| formula | space group | case | method | remark | result |
|---|---|---|---|---|---|
| SSeSi | P21/c | Si-site Cr | r²SCAN+rVV10, against HSE06's band edges | - | donor transition level below the conduction band minimum 3.28 eV; energy of the defect's acceptor level (E_VBM = 0) 1.86 eV; trap depth of the deepest defect level, relative to the nearest band edge 1.84 eV |
| Al3Ca3O14SbSi2 | P321 | Na in an interstitial position | r²SCAN, against HSE06's band edges | - | donor transition level below the conduction band minimum 1.26 eV; trap depth of the deepest defect level, relative to the nearest band edge 1.26 eV |
| monoclinic MoO6Y2 | - | As in an interstitial position | r²SCAN, against HSE06's band edges | - | donor transition level below the conduction band minimum 0.93 eV; trap depth of the deepest defect level, relative to the nearest band edge 1.48 eV |
| In4Se4Sn | Pa-3 | H in an interstitial position | a hydrogen-like model (on r²SCAN's band mass) | a hydrogen-like estimate | donor transition level below the conduction band minimum 0.01 eV; trap depth of the deepest defect level, relative to the nearest band edge 0.01 eV |